Calculations on a Si atom (bonded to 2 O at 1.64 to 1.66 Å, 1 C at 1.97 Å and 1 Si at 2.52 Å; 1.3 Å from the defect's centre; 0.8 Å into the amorphous SiO2 from the interface) at an O vacancy with added H (charge -1; 0.8 Å into the amorphous SiO2 from the interface) in a stack of SiO2 on 4H-SiC(11-20) with r²SCAN ΔSCF on HSE06 geometries (remark: atoms' shifts narrowly missed their lab check; one small model of the interface; its carriers may lie in a trap of the stack's own; the passivant doesn't stay bonded at the defect; the frozen core made Si's shifts 12% too large in test molecules) yield a Si 2p CLS vs. the same atom with the defect absent of -1.31 eV.